First-principles data

When the Ag3AuSe2(10-10) surface (R32) (8.4 Å slab) is calculated with MS-B86bl (remark: doubtful: it includes the strain energy of another functional's geometry), the surface energy is 0.0 J/m². When the MnRh3Pt(010) surface (P21/m) (3.8 Å slab) is calculated with r2SCAN meta-GGA (remark: not the ground state; doubtful), the surface energy is 2.2 J/m².